First-principles data

| Formula | Space group | Case | Functional | Remark | Energy of the cheapest swap of two unlike atoms [eV] |
|---|---|---|---|---|---|
| Co₂AlGe | Fm3̄m | - | r2SCAN | - | 0.09 |
| AgMg₂GaSe₄ | I4̄2m | - | HSE06 | - | 0.44 |
| sulvanite-type Cu₃NbTe₄ | - | elements: metals | r2SCAN | another defect is cheaper | 2.90 |
| Mn₂CoAl | F4̄3m | - | r2SCAN | - | 0.38 |
| Sr₂AuBi | Fm3̄m | - | r2SCAN+rVV10 | - | 1.51 |
| Cu₃Mn₃Te₈ | R3̄m | - | r2SCAN | - | 0.11 |
| SrAl₂Ge₂ | P3̄m1 | - | r2SCAN | - | 2.22 |
| Ca2Ni6SiC | R-3m | - | r2SCAN | - | 1.47 |
| SrGa2Sb2 | R-3m | - | r2SCAN | - | 1.59 |
| ZnZrN₂ | Pna2₁ | elements: metals | r2SCAN | - | 0.56 |
| Cu₂SiTe₃ | Cc | - | r2SCAN+rVV10 | another defect is cheaper | 1.28 |
| CaZrP₂ | I4₁/amd | elements: metals | r2SCAN | - | -0.18 |
| Mn₃Pd₅Sn₂ | R3̄m | elements: metals | r2SCAN | - | 0.34 |
| Fe₅Si | Immm | elements: metals | r2SCAN | - | -0.08 |
| Ba₂Sn | Pnma | - | r2SCAN | another defect is cheaper | 3.50 |
| K₂MnSe₂ | Ibam | - | r2SCAN | another defect is cheaper | 2.48 |
| Fe₅Co₄Ge | R3̄m | elements: metals | r2SCAN | - | -0.04 |
| TiAg₃ | P4/nmm | - | r2SCAN | - | 1.61 |
| ordered CdSn₀.₅Si₀.₅P₂ | I4̄ | elements: metals | r2SCAN+rVV10 | - | 0.24 |
| CaCdBi₂ | P4/nmm | elements: metals | r2SCAN+rVV10 | - | 1.38 |
| Ti4TaAl3 | P4/mmm | - | r2SCAN | - | 0.10 |
| Lu₂Co₂P₂N | C2/m | - | r2SCAN | - | 4.39 |
| ordered CuAlSe₁.₅S₀.₅ | C2 | - | r2SCAN | - | 1.25 |
| ordered BeTe₀.₆Se₀.₄ | C2 | elements: metals | r2SCAN | another defect is cheaper | 8.69 |
| β-sodium aluminate | - | - | r2SCAN | - | 4.08 |
| ordered Mg₀.₄Hg₀.₂Zn₀.₄Se | C2 | elements: metals | r2SCAN+rVV10 | - | 0.01 |
| BaYCuS₃ | Cmcm | - | HSE06 | - | 2.65 |
| ullmannite-type PdSbS | P2₁3 | - | r2SCAN | - | 2.44 |
| RbAl₂Ge₂ | I4/mmm | - | r2SCAN | - | 1.42 |
| RbBiCdTe₃ | Cmcm | - | r2SCAN+rVV10 | - | 1.17 |
| 2H delafossite YCuO₂ | - | - | r2SCAN | - | 2.94 |
| Ag2CdSnTe4 | I-42m | - | r2SCAN+rVV10 | - | 0.12 |